First-principles data

With DFT (LDA), we obtain for the (0 0 1) facet of K2Pd3Te4 (potassium palladium telluride) in #69 (13.5 Å thick film) an IP of 3.8 eV.
Calculations on YScPt2 intermetallic in #225 with hybrid DFT (HSE06) yield a computed VBM–CBM gap of 0.0 eV.
Calculations on neutral nickel on the cobalt site (site 3 of 4) in Fe8Co7Ni intermetallic in #139 (32-site supercell) with DFT (r2SCAN) yield a density of electronic states g(E) within roughly 0.4 eV on either side of the Fermi level of 0.627 states/eV per atom, a spin polarisation near the Fermi level of -57.85 %, a cell spin magnetic moment of 74.38 μ_B and a largest on-site spin moment of 3.111 μ_B.
Calculations on the (0 0 1) facet of LaAuIn intermetallic in #62 (12.3 Å thick film) with DFT (r2SCAN) yield a surface energy per unit area of 1.1 J/m².